Simulation summary

1. α-MoCl₃ (space group C2/m), treated as non-magnetic: r2SCAN+D4 density 3.78 g/cm³ [measured: MoCl3 (α, C2/m): density 3.74 g/cm³]
2. orthorhombic VLi₅F₈ (space group Cmmm): r2SCAN+U density 2.86 g/cm³, energy above competing phases 49 meV/atom
3. Sr2CrRuO6 (space group I4/m): DFT-r2SCAN density 6.02 g/cm³, energy above competing phases -50 meV/atom, cohesive energy 5.47 eV/atom
4. hexagonal Rh₆MgSb₄ (space group P6̄m2): DFT-r2SCAN density 9.26 g/cm³, cohesive energy 4.41 eV/atom, states at Fermi level 0.45 per eV per atom
5. Rb2NaVO4 (space group P-421m): DFT-r2SCAN density 3.33 g/cm³, energy above competing phases 58 meV/atom, cohesive energy 4.64 eV/atom
6. orthorhombic BePtTi (space group Pnma): DFT-r2SCAN density 10.25 g/cm³, energy above competing phases 54 meV/atom, cohesive energy 5.49 eV/atom, states at Fermi level 0.60 per eV per atom
7. CaLaH5 (space group P4/mmm): DFT-r2SCAN density 3.73 g/cm³, cohesive energy 3.21 eV/atom
8. tetragonal Ir₂BaGe₂ (space group I4/mmm), treated as non-magnetic: DFT-r2SCAN density 10.38 g/cm³, cohesive energy 5.50 eV/atom, states at Fermi level 0.20 per eV per atom
9. Li2AuP (space group P63/mmc): HSEsol density 6.75 g/cm³
10. Rb8Pd3Au2O6 (space group Pmmm): DFT-r2SCAN density 4.87 g/cm³, energy above competing phases 147 meV/atom, cohesive energy 3.07 eV/atom, states at Fermi level 0.17 per eV per atom
11. orthorhombic MoCsSe₂ (space group Cmmm): DFT-r2SCAN density 5.17 g/cm³, energy above competing phases 175 meV/atom, cohesive energy 3.66 eV/atom
12. alpha-Pt₂Si, treated as non-magnetic: DFT-r2SCAN density 14.99 g/cm³, cohesive energy 6.11 eV/atom, states at Fermi level 0.235 per eV per atom [measured: Pt2Si (α, ZrH2 type, I4/mmm): density 15.196 g/cm³ (at 34 at.% Si, X-ray density)]